Calculated properties

| Compound | Space group | Case | Functional | Remark | Result |
|---|---|---|---|---|---|
| gas-phase reaction SiCl3OC(CH3)(CHC(CH3)(O)) → SiCl3OC(CH3)(CHCO) + CH3 | - | - | ωB97M-V//PBE0-D3(BJ) | not checked against measurements | ΔH<sub>r</sub>(T = 298 K) 378.8 kJ mol⁻¹ |
| single Ru adatom on the Mo_0.75Si_0.25 top layer of Mo(110) | - | - | transition-state theory on PBEsol with r2SCAN+rVV10's prefactor | not checked against measurements; the added element's arrangement is assumed | hopping rate per path in the easiest direction at 25 °C 0.00012 s⁻¹; hopping rate per path in the easiest direction at 100 °C 0.24 s⁻¹; hopping rate per path in the easiest direction at 250 °C 1400 s⁻¹; hopping rate per path in the easiest direction at 400 °C 170000 s⁻¹ |
| amorphous InGaZnO4 | - | O atom (neighbours Zn at 1.93 Å (which has 4 O), Zn at 1.93 Å (4 O), Ga at 1.97 Å (5 O), In at 2.34 Å (6 O); 2.74 Å from the defect) at interstitial H (charge 0; as H on metal; nearest metals Zn at 1.8 Å, Zn at 2.3 Å, In at 3.2 Å, Ga at 3.2 Å and In at 3.3 Å) | DFT-r2SCAN | a learned potential made the glass; the structure isn't a minimum in HSE06; this form is never the stable one in HSE06 | s contribution to the local spin moment in the PAW sphere 0.002 electrons; l = 1 projected spin population in the atom's PAW augmentation sphere 0.043 electrons |
| bond scission in a free TiCl<sub>2</sub>(OH)<sub>2</sub> molecule to form TiCl<sub>2</sub>(OH) and OH | - | - | PBE0-D3(BJ)//ωB97X-D3(BJ) | not checked against measurements | BDE(0 K) 4.27 eV |
| freestanding (011)-oriented HfO<sub>2</sub> thin film 8 cation layers thick, cut from the ferroelectric orthorhombic Pca2_1 phase | - | polar axis c, with 3 × (O replaced by 2 F) on each face per 37 Å² cell | r2SCAN+rVV10 | not checked against measurements | bulk energy of the parent phase with respect to monoclinic P21/c bulk 44.8 meV per cation; vacuum level difference between the polar faces (positive minus negative) -1.15 eV |
| dried amorphous SiO<sub>2</sub> substrate with exposed, strained silicon sites and 1.4 × 10¹⁴ free OH groups per cm² | - | surface O atom (bonded to Si, and to Si of the adsorbate; level with the adsorbate-free surface's top heavy atom) beside reacted SiHCl3 (split into Cl3Si (on O) and H (on Si)), coverage 0.69 per nm² | r2SCAN ΔSCF on r2SCAN+rVV10 geometries | its lab check passed, but had no case like this; one small patch, and a learned potential made the glass; the surface is metastable, as it has a lower form; other products may be lower | BE(O 1s) relative to E<sub>vac</sub> of the surface prior to adsorption (single-line experimental calibration) 538.09 eV; O 1s CLS relative to the substrate component -0.08 eV; initial-state contribution to the O 1s core-level shift relative to the substrate peak -0.02 eV; relaxation contribution to the O 1s chemical shift with respect to the substrate peak -0.06 eV |
| In-Ga-Zn oxide (amorphous, 4:1:1 metal atomic ratio) | - | In atom (neighbours O at 2.10, 2.12, 2.13, 2.15, 2.33 and 2.51 Å; nearest metal Ga at 3.09 Å; 3.2 Å from the defect) at interstitial H (charge +1; as a hydroxyl; nearest metals Ga at 2.4 Å, In at 2.6 Å, In at 2.6 Å, In at 2.9 Å and Ga at 3.2 Å) | HSE06 ΔSCF on r2SCAN geometries | not checked against measurements; a learned potential made the glass; without the cell's charged background, about 0.2 eV higher per unit of positive charge | In 3d BE shift vs. mean In BE of the defect-free film 0.21 eV |
| amorphous In-Zn oxide (In:Zn = 2:1) | - | O atom (bonded to 3 In; 3.22 Å from the defect) at interstitial H (charge +1; as a hydroxyl; nearest metals Zn at 2.3 Å, In at 2.6 Å, In at 2.7 Å, In at 2.8 Å and In at 2.8 Å) | DFT-r2SCAN | not checked against measurements; a learned potential made the glass; without the cell's charged background, about 0.2 eV higher per unit of positive charge; with the core hole its sign may differ | initial-state O 1s core-level shift (CLS) from the mean O binding energy in the defect-free film -0.18 eV; initial-state chemical shift of the O 1s XPS binding energy from the same atom's defect-free value 0.21 eV |
| tetragonal (P42/nmc) phase of ZrO<sub>2</sub> doped with Sc on 6.25% of cation sites, with 1.56% of the O sites vacant for charge compensation | - | clamped to the polar phase's (001) plane at +1% biaxial strain, in its own lowest orientation, one quasi-random Zr30Sc2O63 cell | r2SCAN+rVV10 | - | Q<sub>Bader</sub>(Sc), mean 2.12 e; Q<sub>Bader</sub>(Zr), mean 2.69 e; Q<sub>Bader</sub>(O), mean -1.35 e |
| clean TiN(100) | - | reaction HBpin → C6H12BO2* + H* (by C-H scission, with the H going to the surface's N; HBpin = pinacolborane), 1.16 nm² cell, gas at 10 Pa | transition-state theory on r2SCAN+rVV10 | this method missed its lab check on sticking probabilities; the product can fall back, so it assumes a further step that takes 1 s; with estimated vibrations | log10 of the site-normalised net rate (s⁻¹) at 150 °C, parallel reactions not considered -13.1; log10 of the site-normalised net rate (s⁻¹) at 250 °C, parallel reactions not considered -10.4; log10 of the site-normalised net rate (s⁻¹) at 350 °C, parallel reactions not considered -9.0; log10 of the site-normalised net rate (s⁻¹) at 450 °C, parallel reactions not considered -9.3 |
| aqueous cleavage of the Si-O bond of Si(OH)2-O in the ring Si(OH)2O(SiH2O)4 (a cluster model of SiO2) by water (helped by H3PO4) | - | 3 further explicit waters, etchant at 1 mol/L, associative path | LC-ωPBE-D3(BJ)/SMD//B3LYP-D4 | this method missed its lab check; the change with temperature is unreliable | per-bond log10 TST rate (rate in s⁻¹) for 1 M etchant at T = 80 °C -1.3; per-bond log10 TST rate (rate in s⁻¹) for 1 M etchant at T = 160 °C -0.8 |
| wurtzite Zn0.67Mg0.33O with Se on 2.08% of the anion sites | - | stress-free, one quasi-random Zn32Mg16O47Se cell | r2SCAN+rVV10 | this method missed its lab check | basal-plane high-frequency permittivity ε<sub>∞</sub>,11, 3 ∥ c 3.75; ε<sub>zz</sub>^∞ (z ∥ c) 3.82 |
| gaseous Hf(MeCp) | - | name: (methylcyclopentadienyl)hafnium | ωB97X-D3(BJ) | - | shortest Hf–C bond length (central atom to ligand) 2.421 Å; largest Hf–C separation between centre and ligand 2.534 Å |
| bixbyite In<sub>2</sub>O<sub>3</sub> | Ia-3 | interstitial fluorine atom | DFT-HSE06 | a lower state may be missing; the carriers may be the host's own; a charge may not be stable; the host's gap may be too narrow; this method missed its lab check | (+1/0) defect level above the top of the valence band 0.31 eV; (+1/0) defect level below the bottom of the conduction band 2.29 eV |
| CH<sub>3</sub>CH(CH<sub>2</sub>)CH<sub>3</sub> transfer from adsorbed Ta(CH<sub>3</sub>CH(CH<sub>2</sub>)CH<sub>3</sub>)I4 to the Al-terminated Al<sub>3</sub>Ta(110) surface to leave adsorbed TaI<sub>4</sub> | - | - | RPBE//rev-vdW-DF2 | this method puts whole depositions too far uphill | reaction energy with each species adsorbed separately -1.45 eV |
| RhAl | Pm-3m | Rh lattice sites left vacant at random, 11.8 per 100 lattice sites, or 24% of the Rh sites | DFT-PBEsol | - | typical d<sub>NN</sub>(Rh–Rh) 2.90 Å; typical nearest-neighbor distance from Rh to Al 2.52 Å; typical d<sub>NN</sub>(Al–Al) 2.85 Å |